[PBEsol] homoepitaxial Cu adatom at a close-packed step of Cu(100), Ge solute atoms sitting in every other site of the step edge (remark: the same calculation in r2SCAN+rVV10 missed its lab check on metal adatoms; the added element's arrangement is assumed): atomic adsorption energy at the ascending step edge, relative to the free atom (negative if bound) = -3.691 eV
[r2SCAN+rVV10] single Ir adatom at an Co-substituted A-type step of Ir(111), with every second edge atom replaced by Co (remark: this method missed its lab check on metal adatoms; the adatom is metastable, as it's lower once it enters or rearranges the surface; the added element's arrangement is assumed): atomic adsorption energy at the ascending step edge, relative to the free atom (negative if bound) = -7.037 eV
[RPBE] single Rh adatom at an Ti-substituted B-type step of Rh(111), with every second edge atom replaced by Ti (remark: the same calculation in r2SCAN+rVV10 missed its lab check on metal adatoms; the adatom is metastable, as it's lower once it enters or rearranges the surface; the added element's arrangement is assumed): atomic adsorption energy at the ascending step edge, relative to the free atom (negative if bound) = -4.621 eV
[RPBE] single Ru adatom at an A-type step on Ru(0001) (remark: the same calculation in r2SCAN+rVV10 missed its lab check on metal adatoms): atomic adsorption energy at the ascending step edge, relative to the free atom (negative if bound) = -5.701 eV